Simulation summary

r2SCAN+rVV10 predicts that the SiO<sub>2</sub> (101) [P4<sub>1</sub>2<sub>1</sub>2]/1L-MoS<sub>2</sub> interface (remark: an idealized interface; this method failed its lab check) has a relaxed-ion interfacial 1/C of -3.0 m²/F and an excess equivalent oxide thickness Δt<sub>eq</sub> with ions relaxed in the field of -1.0 Å.